Simulation summary

Formula  System  Theory  Remark  D(E) averaged from about 0.2 eV below to about 0.2 eV above E_F [states/eV per atom]
GaIn2Mg3  (010) thin film, approximately 14 Å in thickness, {110}-oriented with respect to the parent tetragonal axes  HISS  doubtful  0.334